Calculated properties

Formula	Space group	System	Theory	Remark	ω_max(Γ) [cm-1]
SrRh2B2N	I4/mmm	at 5 GPa	HSE06	without LO-TO splitting	1220
FrOsF6	R-3	-	HSE06	without LO-TO splitting	691